First-principles data

Compound; Space group; System; Method; Remark; Change in formation energy at a hydrostatic volume change of -1.5% (charge 0) [meV]; Change in formation energy at a hydrostatic volume change of +1.5% (charge 0) [meV]; Change in formation energy at -2% biaxial strain in the (001) plane (charge 0) [meV]; Change in formation energy at +2% biaxial strain in the (001) plane (charge 0) [meV]; Change in formation energy at -1% strain under uniaxial stress along [100] (charge 0) [meV]; Change in formation energy at +1% strain under uniaxial stress along [100] (charge 0) [meV]
InGaZnO4; P2/m; Li_Zn-Si_Ga complex, with its cations ordered, in its lowest form at each charge; HSE; not checked against measurements; -82; 65; -243; 174; -14; 10